Computed values

r²SCAN+U run on low-temperature 2H-barium manganite finished: average Bader volume per Ba atom = 23.0 Å^3, average Bader volume per Mn atom = 6.6 Å^3, average Bader volume per O atom = 13.1 Å^3
DFT (r2SCAN) run on tetragonal CrNiIr2 intermetallic (I4/mmm) finished: Vzz(Cr) = -3.70 ×10²¹ V/m², chromium electric field gradient (EFG) asymmetry parameter = 0.00, absolute value of the nuclear quadrupole coupling constant of chromium = 13.4 MHz, position of the highest-frequency peak in the chromium NQR spectrum = 6.72 MHz, Vzz(Ni) = -2.96 ×10²¹ V/m², nickel electric field gradient (EFG) asymmetry parameter = 0.00